When iron substituting for magnesium (FeMg) in rhombohedral ordered Mg0.5Hg0.5O [R-3m] (equilibrated with the crystal's decomposition phases) is calculated with r2SCAN with HSE06 band edges, the ΔE_f(q = +3) with the Fermi energy at the VBM is -2.16 eV, the ΔE_f(q = +2) with the Fermi energy at the VBM is -2.17 eV, the ΔE_f(q = +1) with the Fermi energy at the VBM is -1.56 eV and the ΔE_f(q = 0) with the Fermi energy at the VBM is 1.20 eV.

When V on Al's site in Al4SnO7 [Pmn21] (site 4b at 0.24 0.67 0.01, in the growth that favours it most) is calculated with r2SCAN with HSE06 band edges, the ΔE_f(q = +2) with the Fermi energy at the VBM is -2.34 eV, the ΔE_f(q = +1) with the Fermi energy at the VBM is -1.26 eV, the ΔE_f(q = 0) with the Fermi energy at the VBM is 0.69 eV, the ΔE_f(q = -1) with the Fermi energy at the VBM is 5.02 eV, the ΔE_f(q = -2) with the Fermi energy at the VBM is 9.49 eV and the ΔE_f(q = -3) with the Fermi energy at the VBM is 14.23 eV.